Computed values

Compound	Space group	System	Theory	Remark	Result
BeZnSeTe	No. 156	-	SevenNet-l3i5 (machine-learned potential)	without LO-TO splitting	highest optical phonon frequency at Γ 500 cm-1
Al<sub>2</sub>Se<sub>3</sub>S<sub>2</sub>	No. 8	ε = +2% along [010], all other strain components zero	MGGAC	-	calculated smallest direct gap 2.896 eV
ordered In<sub>0.5</sub>Ga<sub>1.5</sub>AsBi	No. 25	-	SCAN	doubtful: it includes the strain energy of another functional's geometry	formation energy from the elements -0.12 eV/atom
C7H3ClN2O2	P-1	at 3 GPa	TASK	-	calculated band gap E<sub>g</sub> 3.02 eV
OsKOCl<sub>4</sub>	No. 12	-1.6% [010] uniaxial strain	rev-vdW-DF2	-	electronic density of states near the Fermi level (within about 0.2 eV) 0.672 states/eV per atom; degree of spin polarisation around E<sub>F</sub> -47.19 %; maximum local spin moment 0.489 Bohr magnetons; strain-induced change in total energy 4.511 meV per atom; uniaxial normal stress (compression negative) -4.001 GPa
FeMnTi<sub>2</sub>	No. 225	-	r²SCAN	doubtful	net spin moment 0.17 μ_B/atom
NbMoCN	No. 123	-	PET-OMat-S (machine-learned potential)	-	elastic stiffness c44 97.43 GPa; ω<sub>max</sub>(Γ) of the simulation cell 575.1 cm-1; isotropic Poisson ratio (VRH) 0.316; isotropic aggregate V<sub>P</sub> 7.482 km s⁻¹; shear sound speed (polycrystalline) 3.878 km s⁻¹; Debye temperature from elastic constants 584.8 K
rock-salt HgO	Fm-3m	at 12 GPa	MS2	-	electronic density of states near the Fermi level (within about 0.2 eV) 0.357 states/eV per atom; avg. Fermi velocity v<sub>F</sub> 3.394 10⁵ m/s
Cs2MnI6	Fm-3m	-	MS1	-	maximum local spin moment 3.368 Bohr magnetons
MnFeCo4Ga2	P4/mmm	-	HSE	-	electronic density of states near the Fermi level (within about 0.2 eV) 0.531 states/eV per atom; degree of spin polarisation around E<sub>F</sub> -58.25 %; maximum local spin moment 3.568 Bohr magnetons
LaKCl<sub>4</sub>	No. 123	with the lattice vectors of KLaBr<sub>4</sub>	r²SCAN	-	Hill shear modulus 8.10 GPa; polycrystalline Young's modulus (Hill) 20.07 GPa; elastic stiffness c11 36.18 GPa; elastic stiffness c12 16.25 GPa; elastic stiffness c13 0.36 GPa
C12H8AgN5Se3	C2	-	rVV10	-	hole effective mass (harmonic mean over directions) 0.399 m_0